Computed values

1. wurtzite BeO (#186), interstitial molybdenum: r²SCAN (remark: this charge state isn't settled) d_min(Mo–Be), q = -2 1.91 Å